[DFT-r2SCAN] Sc4MgIn3 in Pmma: N_3d(E_F) of Sc in states/(eV·Sc atom) = 0.75, N_5s(E_F) of In in states/(eV·In atom) = 0.009, N_5p(E_F) of In in states/(eV·In atom) = 0.17
[DFT-r2SCAN] Mn4ZnC2As in P-6m2: As 4s orbital occupancy per atom = 1.6, occupied As 4s band centre relative to E_F = -12.22 eV, As 4p orbital occupancy per atom = 3.7, occupied As 4p band centre relative to E_F = -4.75 eV
[DFT-r2SCAN] Li4RhSnO6 in C2: m_e*[010] = 8.1 m_e, m_e* along a = 29 m_e
[r2SCAN+rVV10] C28H22Ag2Cl2O8 in P-1: hole effective mass at 19° from the a axis = 3.2 m_e, effective mass of holes in a direction inclined at 13° to [110] = 8.2 m_e, hole effective mass at 6 degrees from the direction perpendicular to the ab plane = 33 m_e
[DFT-r2SCAN] BaGaF5 in P2_1: electron DOS effective mass = 0.56 m_e, effective DOS N_c (T = 300 K) = 1e+19 cm⁻³, splitting between the lowest and second-lowest conduction bands = 1.03 eV, effective mass of holes = 15 m_e, m*_DOS,h = 12 m_e, effective density of states in the valence band at 300 K = 1e+21 cm⁻³
[DFT-r2SCAN] FrCa(CO3)F in P-62m: distance to the convex hull = 0.0 meV/atom, density ρ = 4.88 g cm⁻³, ΔE_f with SOC = -2.577 eV/atom
[DFT-r2SCAN] Zr2FeNiIr2Al2 in P-4m2: Bader volume averaged over Zr sites = 12.1 Å³, Bader volume averaged over Fe sites = 14.8 Å³, Bader volume averaged over Ni sites = 14.9 Å³, Bader volume averaged over Ir sites = 26.1 Å³, Bader volume averaged over Al sites = 7.3 Å³
[DFT-r2SCAN] Na2MnIr2S6 in C2/m: abs(C_Q) for Mn = 17.3 MHz, Mn NQR frequency ν_NQR (highest line) = 4.68 MHz
[DFT-HSE06] Ca3PuN4 in P2/c: calculated E_g (direct) = 1.79 eV
[r2SCAN+rVV10] Tl3HoSc2Se6 in C2/m (remark: 4f levels left out): distance to the convex hull = 4 meV/atom, density ρ = 7.01 g cm⁻³, ΔE_f with SOC = -1.471 eV/atom
[r2SCAN+rVV10] C30H24CdN4O8 in P-1: C45 = -9.6 GPa, C46 = -5.2 GPa, C56 = -1.3 GPa
[DFT-r2SCAN] Rb2PbPdF6 in Fm-3m: volume = 19 Å³/atom
[DFT-r2SCAN] Ba3NpN4 in Pmn21: Bader volume averaged over Ba sites = 25.5 Å³, Bader volume averaged over Np sites = 18.5 Å³, Bader volume averaged over N sites = 17.5 Å³
[DFT-r2SCAN] Y4Zn in C2/m: logarithmic volume derivative of the magnetic moment = 0.21, bulk modulus (K) = 44.3 GPa
[DFT-r2SCAN] Sr2Ge2Si in C2/m: imaginary dielectric function ε_2 (interband only) at 3 eV = 13, imaginary dielectric function ε_2 (interband only) at 5 eV = 6.8
[r2SCAN+U] Li4Mn3Fe3Sb2O16 in P1: hole mass 26° off the bc-plane normal = 2.2 m_e, hole effective mass at 19° from the b axis = 3.8 m_e, effective mass of holes in a direction inclined at 5° to [1−1−1] = 9.8 m_e